Calculated properties

Formula & Symmetry & Theory & Remark & m$_e$* [m0] \\
\hline
Cs3Ga3Sb2AsH3 & R3 & MS1 & - & 0.07 \\
In2GeCl2Br2 & Immm & r²SCAN+rVV10 & - & 0.48 \\
ordered BaSe$_{0.5}$S$_{2.5}$ & C2 & r²SCAN & - & 0.80 \\
BaSeI & Immm & LDA & - & 0.86 \\
Ca$_3$In$_2$As$_4$ & C2/m & r²SCAN & - & 0.32 \\
Mg$_4$Nb$_2$O$_9$ & P6$_3$/m & r²SCAN+D3(BJ) & - & 1.18 \\
MgCr$_2$SnO$_6$ & R3 & AM05 & - & 1.82 \\
InSbS3 & Cmc21 & MS1 & - & 0.37 \\
KLu$_2$NbO$_6$ & R3 & HSE03+SOC & doubtful & 3.68 \\
ordered In$_{0.375}$Ga$_{0.625}$P & P3m1 & OFR2 & - & 0.17 \\
HfZrSnS6 & Cm & HSE06+D3(BJ) & - & 0.53 \\
KMg$_4$Bi$_3$ & P4/mmm & AM05 & - & 0.05 \\
ZnIn$_2$SnO$_6$ & R3 & PBEsol+D3(BJ) & - & 0.17 \\
CaSiSeO6 & P312 & HISS+SOC & - & 0.68 \\
ordered In$_{0.5}$Ga$_{0.5}$I$_3$ & C2 & r²SCAN+D3(BJ) & - & 0.92 \\
NaRbTe & F$\bar{4}$3m & r²SCAN & - & 0.28 \\
Cd2BeSSe2 & P3m1 & LAK & - & 0.19 \\
Sn2Ge3SeTe4 & R3m & rVV10 & - & 0.26 \\
Au2SiS3 & Cc & HSE & - & 0.44 \\
ordered LiGaS$_{0.5}$Se$_{1.5}$ & C2 & HSEsol & - & 0.26 \\
InAsO$_3$ & R3m & TM & - & 0.50 \\
K2InCl5 & C2 & r²SCAN & - & 0.73 \\
CsAuZnTeSe & C2/m & BEEF-vdW & - & 0.28 \\
RbAg$_2$AuS$_2$ & C2/m & LDA & - & 0.37 \\
K2CdGeSe4 & I-4 & HSE & - & 0.29 \\
Mg$_5$CdS$_2$Se$_4$ & P1 & r²SCAN & - & 0.23 \\
BeZn$_4$SSe$_4$ & R3m & HSE & - & 0.17 \\
Sc$_2$InY$_3$N$_6$ & P$\bar{3}$m1 & r²SCAN & - & 0.37 \\
MgSnSiO5 & Cc & r²SCAN & - & 0.40 \\
BaYS$_2$F & P4/mmm & AM05 & - & 0.35 \\
ordered GaP$_{0.25}$As$_{0.25}$Sb$_{0.5}$ & I$\bar{4}$ & GGA-PBEsol & - & 0.03 \\
ScGaAlN$_3$ & I4mm & r²SCAN & doubtful & 0.31 \\